First-principles data

Cl6Na3Sc [R-3, no. 148] | r²SCAN+rVV10 | modulus of rigidity (G): 12 GPa | modulus of elasticity: 32 GPa
ThSi2-type yttrium disilicide | r2SCAN meta-GGA | modulus of rigidity (G): 20 GPa | modulus of elasticity: 56 GPa
CdIn4Sb4Se [R3m, no. 160] | r²SCAN+rVV10 | modulus of rigidity (G): 21 GPa | modulus of elasticity: 54 GPa
orthorhombic praseodymium scandate | r2SCAN meta-GGA | modulus of rigidity (G): 88 GPa | modulus of elasticity: 225 GPa
Bi2OY4 [I4/mmm, no. 139] | r²SCAN+rVV10 | modulus of rigidity (G): 41 GPa | modulus of elasticity: 104 GPa
AlZn [P6_3/mmc, no. 194] | r²SCAN+rVV10 | modulus of rigidity (G): 44 GPa | modulus of elasticity: 114 GPa
α-quartz GeO2 [P3121] | r2SCAN meta-GGA | modulus of rigidity (G): 27 GPa | modulus of elasticity: 67 GPa; vs lab value: GeO2 (amorphous): Young's modulus 43 GPa; GeO2 (rutile structure, P42/mnm): shear modulus 150.8 GPa (298 K, isotropic average)
CaSe12Th4Y2 [P-31m, no. 162] | r²SCAN+rVV10 | modulus of rigidity (G): 16 GPa | modulus of elasticity: 40 GPa
Be3Te4Zn [Pmn2_1, no. 31] | r2SCAN meta-GGA | modulus of rigidity (G): 37 GPa | modulus of elasticity: 91 GPa
N3PdW2 [P-6m2, no. 187] | r2SCAN meta-GGA | modulus of rigidity (G): 131 GPa | modulus of elasticity: 345 GPa
Ag2Al6AsP3S4 [Pm, no. 6] | r2SCAN meta-GGA | modulus of rigidity (G): 29 GPa | modulus of elasticity: 78 GPa
CdInAsTe [Pmn21] | r²SCAN+rVV10 | modulus of rigidity (G): 20 GPa | modulus of elasticity: 52 GPa